Formula; Symmetry; System; Theory; Remark; Result
alpha-gallia; -; Sb_Ga, charge state +2, free-carrier scattering neglected, defect concentration 1 × 10²⁰ cm⁻³, directionally averaged; PBEsol (partly with r2SCAN force constants) + T-matrix and Boltzmann transport; "the same calculation in r2SCAN missed its lab check on dopants that give free carriers; the defect's scattering is probably a little low"; "suppression of the phonon thermal conductivity at 300 K 6.4 %; added lattice thermal resistivity Δ(1/κL) at 300 K 4.5 m K/kW"
dissociative electron attachment to gas-phase InH3(PH3) yielding H⁻ and InH2(PH3); -; -; PBE0-D3(BJ)//ωB97X-D3(BJ); not checked against measurements; minimum energy thermochemically required for the reaction at 0 K 2.38 eV
isolated neutral Tc–Lu atom pair; -; spin-polarized (unrestricted), lowest state found; scalar-relativistic r2SCAN; spin-contaminated, so the true ground state's may differ; net number of unpaired electrons at 0.4 Å 0.00
thermal ALD of PtSi on Si-terminated PtSi(011) (axes b < a < c) from Pt(CH3)3Cp, then SiH2Cl2; -; doses: 10 Pa for 2 s then 100 Pa for 10 s, with 5 s purges; a mean-field microkinetic model on rev-vdW-DF2 (worse than guessing on published processes); "this model missed its lab check; the model has no sink for the precursor's carbon, so any that stays limits growth; some by-products' volatility is assumed; no growth of PtSi, with solid C favoured; that may be false, as this functional puts deposition too far uphill; not yet steady"; "net Pt gain per ALD cycle at a substrate temperature of 300 °C 0.00 atoms/nm²; net Si gain per ALD cycle at a substrate temperature of 300 °C 0.00 atoms/nm²"
elementary step Al(Me-AMD)Cl* → Al(Me-AMD)* + Cl* over the Al–Sc-terminated (111) surface of Al3Sc; -; Me-amd: N,N'-dimethylacetamidinate; r2SCAN+rVV10//rev-vdW-DF2; the same calculation in rev-vdW-DF2 missed its lab check; Ea from the adsorbed reactant 0.32 eV
4-atom Ru cluster on a free-standing MoS2 monolayer with 1/16 of the top-layer S atoms removed; -; energetically best mounded or standing shape; r2SCAN+rVV10; -; "minimum Ru–Ru distance within the cluster 2.33 Å; minimum distance to surface S atoms 2.30 Å; Q_Bader of the cluster 0.46 e; ms of the cluster (Hirshfeld, net) 3.7 μB; adhesion energy of the cluster to the support, without cluster relaxation energy (positive = attractive) 7.61 eV"
substrate-free HfO2 film with a thickness of 8 cation layers, cut parallel to the (101) plane of the polar Pca21 crystal; -; bulk P along [001], H2O surface density of 3 per 36 Å² on each of the two faces; r2SCAN on r2SCAN+rVV10 geometries; "the same calculation in r2SCAN+rVV10 missed its lab check; includes the effect of the field from its faces' net charge; it may have no barrier to the lower form; only metastable"; average adsorption energy E_ads per H2O molecule, referenced to the clean slab (negative if favourable) -1.473 eV
fluorite-type CoSi2; Fm-3m; Zr migration by the vacancy mechanism, path: the lowest for long-range travel, on Co's site, paired with a vacancy of Co; RPBE; "a rival form or path lies close; not checked against measurements"; "lowest principal component of the activation elastic dipole tensor, transition state minus the orientation average of the ground state (positive if the crystal expands) -3.7 eV; intermediate principal value of the saddle-point elastic dipole tensor relative to the orientation-averaged ground state (positive = expansive) 4.1 eV; ΔP_max, largest principal elastic dipole of the transition state after subtracting the orientation-averaged ground-state dipole (positive for dilatation of the crystal) 6.9 eV"
rutile-structured TiO2 with Ti-site Si substitution (1 in 8 f.u.); -; coherent (101) epitaxy on SnO2, film symmetry P1, undistorted rutile basis, one domain at 0 K with the strain frozen; r2SCAN+rVV10 with PBEsol's Born charges and ε∞; "this method missed its lab check; the cell is polar, so this may be a frozen ferroelectric's response; undoped rutile TiO2 comes out much too soft"; "smallest principal value of the zero-frequency dielectric tensor 50.9; intermediate principal static dielectric constant 80.3; highest principal value of the static permittivity tensor 114"
Zr (zirconium); #194; slip by 1/3[2-1-10] on the (0001) plane; r2SCAN meta-GGA; "not checked against measurements; the true top may lie between two points"; "γus (normal and lateral relaxation) 356 mJ/m²; u_max/u_slip on the γ-line, relaxed both normal to the plane and sideways 0.67"
wurtzite gallium(III) nitride; -; W_i, charge +3, spin 1/2, about Cs symmetry, nucleus: Ga with 4 N at 1.90 to 1.97 Å, 2.95 Å from the atom with the most spin, mean of 2 alike; HSE06 hybrid DFT; -; "⁶⁹Ga nuclear quadrupole coupling eQV_zz/h -24.3 MHz; electric field gradient asymmetry parameter 0.88; atomic spin population (Voronoi partitioning) 0.011 electrons; local s-channel spin population (PAW-sphere projection) 0.006 electrons; integrated p spin density inside the atomic PAW sphere 0.004 electrons; integrated d spin density inside the atomic PAW sphere 0.004 electrons"
tBuNH2 adsorbed on α-cristobalite SiO2(101) with 2.4 OSiMe3 and 2.4 OH per nm²; -; non-dissociative adsorption, θ = 0.61 nm⁻²; r2SCAN+rVV10; "distant slab atoms move, so it may depend on the cell's size; one of several forms of this termination"; "Bader net charge on the adsorbed molecule or its fragments 0.08 e; vacuum level shift upon adsorption -0.19 eV"
the gas-phase dissociation BF(OH) → B(OH) + F; -; -; r2SCAN-D4//ωB97X-D3(BJ); not checked against measurements; ΔE_diss(0 K) 5.44 eV
gaseous triisobutylaluminium (Al(iBu)3); -; Al atom (bonded to 3 C), molecule in vacuo; r2SCAN ΔSCF on r2SCAN+rVV10 geometries; its lab check passed, but lacked some of these elements; "shift in Al 2p3/2 core ionisation energy relative to aluminum attached to 3 Cl in AlCl3 gas -3.96 eV; initial-state contribution to the aluminum 2p3/2 chemical shift from aluminum with 3 bonded chlorine neighbours in AlCl3 vapour -3.57 eV; screening contribution to the Al 2p3/2 binding energy shift with respect to Al bound to 3 Cl atoms in gaseous AlCl3 -0.39 eV"
a-InGaZnO4 at a low density of 4.75 g/cm³; -; "In atom (bonded to 5 O; 3.90 Å from the defect) at interstitial H (charge +1; as a hydroxyl; nearest metals Zn at 2.4 Å, In at 2.5 Å, Zn at 2.6 Å, Ga at 3.3 Å and Ga at 3.7 Å)"; LAK on r2SCAN geometries; "such values missed their lab check, which had only other elements; a learned potential made the glass"; ¹¹⁵In quadrupolar coupling constant C_Q 377 MHz
Mo(NH3)F3* → MoF3* + NH3* on the Mo/N-terminated β-Mo2N(001) surface; -; -; optB88-vdW//rev-vdW-DF2; the same calculation in rev-vdW-DF2 missed its lab check; Ea from the adsorbed reactant 0.95 eV